{"compound": "Ruddlesden–Popper (RP) compound Sr4Ti3O10", "system": "(001) film at 0% biaxial strain, space group Cmce", "method": "LDA", "remark": "not checked against measurements", "strain energy relative to the stress-free cell [meV per formula unit]": 0.0, "mean in-plane stress (positive if tensile) [GPa]": 0.0}
{"compound": "aqueous Si(OH)2F-OSi(OH)3 + H2SO4 reaction (Si–O cleavage, SiO2 cluster model)", "system": "associative reaction path, 1 M etchant as a preformed complex, 3 added explicit waters", "method": "ωB97M-V/SMD//B3LYP-D4", "remark": "this method missed its lab check", "electronic energy of the reactant complex relative to the separated reactants [kJ/mol]": -73.6, "electronic energy of the first transition state relative to the separated reactants (Si-O forms and H transfer) [kJ/mol]": -34.9, "electronic energy of the first intermediate relative to the separated reactants (adduct) [kJ/mol]": -41.0, "electronic energy of the second transition state relative to the separated reactants (H transfer) [kJ/mol]": -8.8, "electronic energy of the second intermediate relative to the separated reactants (adduct) [kJ/mol]": -14.6, "electronic energy of the third transition state relative to the separated reactants (Si-O breaks) [kJ/mol]": -10.2}
{"compound": "Co_6 cluster on monolayer WS2", "system": "minimum-energy configuration found, non-reacted with the surface", "method": "HSE06+D3(BJ)//r²SCAN+rVV10", "remark": "the same calculation in r2SCAN+rVV10 missed its lab check; rests on an intact structure that is metastable against reacting with the surface", "binding energy per atom against isolated adatoms (positive if bound) [eV]": 0.89, "binding energy per atom against free atoms (positive if bound) [eV]": 2.10, "energy to split into adsorbed clusters of 4 and 2 atoms [eV]": 2.41}
{"compound": "hydrogen at the Σ13 (431)[-111] symmetric tilt boundary of body-centered cubic Mo", "system": "solute at its minimum-energy site, area per solute 1.01 nm²", "method": "r²SCAN", "shortest H-Mo distance from the solute [Å]": 2.03, "Bader charge of the H solute [e]": -0.46, "Voronoi volume of the H solute [Å³]": 10.6}
{"compound": "freestanding HfO2 membrane with (001) faces and 6 cation layers, derived from the monoclinic P21/c polymorph", "system": "2×1 cell, bare, doped with 1 Ti for Hf per 53 Å² cell, dopants in the middle layers", "method": "PBEsol on r²SCAN+rVV10 geometries", "remark": "not checked against measurements", "solution energy (taking up rutile TiO2 and giving off monoclinic HfO2) [eV per Ti]": 0.251, "magnitude of the change on doping in the vacuum-level step [eV]": 0.02}
{"compound": "interstitial O2 molecule in a-GaZnO with Ga:Zn = 1:5", "system": "adjacent to a void, where the charge 0 state is a triplet O2 molecule with one O bound to Zn (2.47 Å) and one bound to no metal", "method": "HSE", "remark": "a learned potential made the glass; not checked against measurements, and a related check on crystals missed; one site in one model", "transition level below conduction band (0/-1) [eV]": 0.96}
{"compound": "gaseous TiCl2(NH2)⁻", "system": "triplet, anion of: amidodichlorotitanium", "method": "PBE0-D3(BJ)//ωB97X-D3(BJ)", "remark": "the singlet is spin-contaminated, so the true gap may differ much", "electronic energy of the singlet relative to the triplet [eV]": 0.23}
{"compound": "the gas-phase reaction NbCp(CO)4 → Nb(CO)4 + Cp", "method": "PBE0-D3(BJ)", "remark": "not checked against measurements", "reaction enthalpy at 298 K [kJ/mol]": 455.4, "reaction entropy at 298 K and 1 bar [J/(mol K)]": 237}